First-principles data

We ran HISS on tetragonal Zr3AuZn2 (P4/mmm) and found that its theoretical band gap Eg is 0.0 eV.
We ran HSE on hexagonal YbHgSn (P6_3mc) (+1% biaxial strain in the (0001) plane) and found that its theoretical band gap Eg is 0.0 eV.